Calculated properties

r²SCAN on HSE06 geometries gives gold at an interstitial site (Au_i) in elemental silicon-I (charge 0, spin 1/2, about Td symmetry, nucleus: Au with 10 Si at 2.49 to 2.79 Å, part of the defect and with the most spin) (remark: this charge is never the stable one; probably depends on the cell's size) an atomic spin population (Voronoi partitioning) of 0.119 electrons.

rev-vdW-DF2//r²SCAN+rVV10 predicts that the reaction AsH3(g) → AsH2* + H* (dissociative adsorption) at two atoms of one trimer (bare As and bare As) on GaAs (111)B (clean, 2x2 reconstruction) (lateral cell area of 1.66 nm²) (remark: r2SCAN+rVV10 missed its lab check on barriers) has an energy barrier measured from the adsorbed state of 1.84 eV, a relative energy of the transition state (zero = separated reactants) of 1.60 eV, an energy barrier of the reverse step of 1.78 eV and an overall barrier height, largest energy difference between any state and a later, higher one of 1.84 eV.

RPBE on r²SCAN+rVV10 geometries predicts that one Na atom on free-standing graphene with a six-atom hole (one ring) whose 6 rim atoms each carry one F (remark: not checked against measurements; leaving the opening costs more) has a ΔE‡ for passage through the sheet, relative to the landing site of 0.38 eV.

PBE0-D3(BJ)//ωB97X-D3(BJ) predicts that the gas-phase dissociative electron attachment e⁻ + PN → P⁻ + N (parent molecule: phosphorus mononitride) (remark: not checked against measurements) has a thermodynamic threshold energy at 0 K of 5.14 eV.

HSE06 (partly with r²SCAN force constants) + T-matrix and Boltzmann transport gives tungsten at an interstitial site (W_i) in C (carbon) (#227) (zero net charge) (remark: the same calculation in r2SCAN missed its lab check; from a small supercell, whose images affect the defect strongly) a lattice contribution to the thermal conductivity at 300 K with 1 × 10¹⁷ defects per cm³ of 2560 W/mK, a phonon thermal conductivity at 300 K and a defect density of 1 × 10¹⁸ cm⁻³ of 2270 W/mK, a lattice thermal conductivity at 300 K for a defect concentration of 1 × 10¹⁹ cm⁻³ of 1340 W/mK and a phonon thermal conductivity at 300 K and a defect density of 1 × 10²⁰ cm⁻³ of 364 W/mK.

transition-state theory on ωB97M-V//r²SCAN+rVV10 predicts that the reaction Si3H8(g) + H* → Si2H5* + SiH4(g) (exchange with a surface group; the molecule's Si atom gives one of its own H atoms to the leaving group, and takes the surface's) at a surface Ge atom next to Si on H-terminated Si(001)-(2×1) (lateral cell area of 2.36 nm²) (remark: not checked against measurements) has a log rate (base 10, s⁻¹ per free site) with the gas at 1 Torr as the initial state, at 400 °C of -8.3, a log rate (base 10, s⁻¹ per free site) with the gas at 1 Torr as the initial state, at 600 °C of -6.0, a log rate (base 10, s⁻¹ per free site) with the gas at 1 Torr as the initial state, at 800 °C of -4.5, a log rate (base 10, s⁻¹ per free site) with the gas at 1 Torr as the initial state, at 1000 °C of -3.5, a log10(k/s⁻¹) from the adsorbed state at 400 °C of -0.5 and a log10(k/s⁻¹) from the adsorbed state at 600 °C of 2.6.

harmonic transition-state theory on r²SCAN+rVV10//rev-vdW-DF2 predicts that the reaction Mo(N(CH3)2)N* + H* → MoN* + HN(CH3)2* on Mo/N-terminated β-Mo2N(001) (remark: the same calculation in rev-vdW-DF2 missed its lab check on barriers; the saddle is only one stage's, and another may be higher; DFT didn't follow the whole path) has a log10 of the forward rate constant in s⁻¹ at 200 °C, per site at unit coverages of -6.6, a log10 of the forward rate constant in s⁻¹ at 300 °C, per site at unit coverages of -3.3, a log10 of the forward rate constant in s⁻¹ at 400 °C, per site at unit coverages of -0.9 and a lg(k_rev/s⁻¹) at 300 °C, site-normalised, unit coverages of 6.5.

ωB97X-D3(BJ) predicts that the transition state of the gas-phase reaction HfCp2Cl2 + SiH(NH2)3 → HfHCp2Cl + SiCl(NH2)3 (singlet path; second reactant: a molecular model of a hydride on nitride; surface modeled: silicon nitride) has an interatomic distance R(Hf-Cl) of the cleaving bond of 2.70 Å, a Hf-Cl Mayer bond order (breaking bond) of 0.37, an interatomic distance R(Si-H) of the cleaving bond of 2.15 Å, a Si-H Mayer bond order (breaking bond) of 0.16, an incipient Hf–H bond distance of 1.88 Å and a Mayer bond order of the developing hafnium–hydrogen bond of 0.73.

PBEsol ΔSCF on r²SCAN+rVV10 geometries gives a surface Ni atom (bonded to H and 4 Si; 0.2 Å above the adsorbate-free surface's top heavy atom) beside intact adsorbed SiHMe3 on pristine NiSi(010) in the Pnma setting with b as the smallest lattice parameter (0.89 nm⁻² coverage) (remark: its lab check passed, but had no case like this; the thin slab distorts; the surface is metastable, as it has a lower form) an E_B(Ni 2p3/2) − E_B(substrate Ni 2p3/2) of -0.62 eV.

PBEsol on r²SCAN+rVV10 geometries predicts that a free-standing (011) film of 8 cation layers cut from polar orthorhombic (Pca21) ZrO2 (polar axis c, with 4 H2O taken up on each face per 38 Å² cell) (remark: the same calculation in r2SCAN+rVV10 missed its lab check; includes the effect of the field from its faces' net charge; rough, as the bare film leaves this phase) has an average adsorption energy E_ads per H2O molecule, referenced to the clean slab (negative if favourable) of -0.956 eV.

HSE06 on r²SCAN geometries gives an In atom (bonded to 5 O; 3.68 Å from the defect) at interstitial H (charge -1; as H on metal; nearest metals Ga at 1.6 Å, Zn at 2.0 Å, Zn at 2.4 Å, Ga at 3.1 Å and Zn at 3.1 Å) in amorphous InGaZnO4 (cooled at 3 K/ps) (remark: such values missed their lab check, which had only other elements; a learned potential made the glass; usually not the lowest form at this charge) a ¹¹⁵In quadrupole coupling C_Q (eQV_zz/h) of -292 MHz.

HSE06 gives an O vacancy with added F near the interface of amorphous HfO2 on amorphous In2O3 (2.4 Å into the amorphous In2O3 from interface 1) (remark: one site in one model; a lower structure may be missing; not checked against measurements) an energy gain on capture of a free F atom (positive if bound), Fermi level at the a-In2O3 valence band maximum of 2.40 eV, a fluorine binding energy (positive when bound, relative to the free atom) for a midgap Fermi level in amorphous In2O3 of 3.41 eV and an E_b(F) at E_F = E_C of a-In2O3 (vs. free F atom, E_b > 0 means bound) of 4.43 eV.

r²SCAN+rVV10 gives a fully strained (unrelaxed in-plane) epitaxial Al layer on Au(100) (film thickness of 3 monolayers) a workfunction of 4.53 eV, a closest film–substrate contact to Au, first film layer of 2.71 Å, a first-layer Bader charge per atom of 0.94 e and a top-layer spin magnetic moment per atom (Hirshfeld, absolute value) of 0.00 μ_B.

r2SCAN predicts that one H substituting for O in amorphous In-Ga-Zn oxide (In:Ga:Zn = 2:1:1) (remark: a learned potential made the glass; not checked against measurements) has a standard deviation over sites of the reaction energy per H for filling the vacancy from H2 gas, charge state 0 empty and +1 filled, Fermi level at the CBM of 0.29 eV and a standard deviation over sites of the reaction energy per H for filling the vacancy from H2 gas, charge state +2 empty and +1 filled, Fermi level at the CBM of 0.38 eV.

LC-ωPBE-D3(BJ)/SMD//B3LYP-D4 with no outer waters gives the aqueous conversion of [Cu(CO3)(H2O)2]⁻ (T-shaped, singlet, ligand bound by 1 O) to [Cu(HCO3)(OH)]⁻ (linear, singlet, ligand bound by 1 O, protonated at O) (balanced by liquid water; ligand, in any protonation state: carbonate) (remark: not checked against measurements) a change in standard Gibbs free energy at 25 °C of -20.0 kJ mol⁻¹.

HSE06 gives YPdTl (#189) (DFT-r2SCAN optimised crystal structure) an average carrier speed at the Fermi level of 5.87 ×10⁵ m/s.

r2SCAN predicts that MgO (magnesia) (#225) (tensile loading in the [111] direction, uniaxial stress state) (remark: past the first instability in r2SCAN) has a transverse strain ε_⊥ orthogonal to [1-10] and the load under an applied tensile strain of 32.5% of 1.2 %, a transverse strain ε_⊥ orthogonal to [1-10] and the load under an applied tensile strain of 35% of 1.6 %, a transverse strain ε_⊥ orthogonal to [1-10] and the load under an applied tensile strain of 37.5% of 2.0 %, a transverse strain ε_⊥ orthogonal to [1-10] and the load under an applied tensile strain of 40% of 2.5 %, a transverse strain ε_⊥ orthogonal to [1-10] and the load under an applied tensile strain of 42.5% of 2.9 % and a transverse strain ε_⊥ orthogonal to [1-10] and the load under an applied tensile strain of 45% of 3.3 %.

PBE0-D3(BJ) on r²SCAN+rVV10 geometries gives the reaction Si-F + H2O → Si-OH + HF of one molecule with one Si-F bond in amorphous silicon oxyfluoride (SiOF) whose F atomic fraction is 7% (represented by Si36F8O68) (attack at a single representative 1.58 Å bond, on a four-coordinate Si with F at 1.58 Å and O at 1.60, 1.61 and 1.61 Å, departing F bound to 1 Si) (remark: not checked against measurements; the glass is a bond-switching model) a pre-reaction complex (PRC) formation energy from the free gas molecule and the empty glass host of 0.06 eV.

DD-PBE0 on HSE06 geometries predicts that Al on Zr's site in HfZrO4 (Pc) (polar orthorhombic phase, Hf and Zr in alternate (001) planes, charge 0, spin 1/2, about C1 symmetry, nucleus: Hf with 7 O at 2.01 to 2.35 Å, 2.35 Å from the atom with the most spin) (remark: a lower, rearranged state exists) has an atomic spin population (Voronoi partitioning) of -0.007 electrons.

rev-vdW-DF2//r²SCAN+rVV10 gives the removal of one surface atom as GeI2(g) on I-exchanged Ge(111):H (one H per top Ge atom) with 7.2 H per nm² converted to I (A = 1.25 nm² per surface cell) (remark: not checked against measurements; an upper bound) a lowest-energy removal cost among the sites examined, any ligands taken off the surface of 2.21 eV.

a collision-limit estimate on ωB97M(2)//PBE0-D3(BJ) predicts that the gas-phase reaction YCp3(AsH3) → YCp3 + AsH3 (remark: not checked against measurements) has a log10 of the upper limit to the high-pressure-limit rate constant (s⁻¹) at 200 °C of 12.8.

r²SCAN ΔSCF on HSE06 geometries predicts that an O atom (bonded to 3 Hf at 2.06 to 2.12 Å; 1.5 Å from the defect's centre; 5.9 Å into the amorphous HfO2 from the interface) at interstitial H (charge +1; 4.7 Å into the amorphous HfO2 from the interface) in a stack of amorphous Al2O3 with an amorphous HfO2 overlayer (remark: atoms' shifts narrowly missed their lab check; one small model of the interface) has an O 1s chemical shift relative to the same atom in the absence of the defect of 0.46 eV.

r²SCAN+rVV10//rev-vdW-DF2 predicts that the reaction NCH2CH2N* → NCH2CHN* + H* on Al/Ni-terminated NiAl(110) (remark: the same calculation in rev-vdW-DF2 missed its lab check) has an activation energy from the adsorbed reactant of 0.89 eV.

r²SCAN ΔSCF predicts that an O atom (neighbours Ga at 1.87 Å (which has 3 O), Ga at 1.87 Å (4 O), Ga at 1.94 Å (5 O); 2.42 Å from the defect) at an O vacancy (charge 0; the missing O was bonded to 3 Ga; nearest metals Ga at 1.3 Å, Ga at 1.7 Å, Ga at 3.0 Å, Ga at 3.2 Å and Ga at 3.3 Å) in amorphous Ga2O3 (remark: not checked against measurements; a learned potential made the glass; includes a lasting rearrangement of the glass) has a ΔBE(O 1s) relative to the O mean in the defect-free film of 0.48 eV.